Calculated properties

Compound & System & Method & Remark & Core-level Si 2p3/2 binding-energy shift (relative to Si bonded to 3 Cl and Si in gaseous Si2Cl6) [eV] & Initial-state part of the Si 2p3/2 shift (relative to Si bonded to 3 Cl and Si in gaseous Si2Cl6) [eV] & Final-state (screening) part of the Si 2p3/2 shift (relative to Si bonded to 3 Cl and Si in gaseous Si2Cl6) [eV] \\
\hline
bare GaAs(110) & Si atom (in Cl3Si; bonded to 3 Cl, and to As of the surface) of the adsorbed product of the step Si2Cl6 → SiCl3* + SiCl3* (SiCl3 = trichlorosilyl), coverage 0.74 per nm² & r2SCAN ΔSCF on r2SCAN+rVV10 geometries & not checked against measurements; the product may have lower forms & -1.35 & 0.49 & -1.84 \\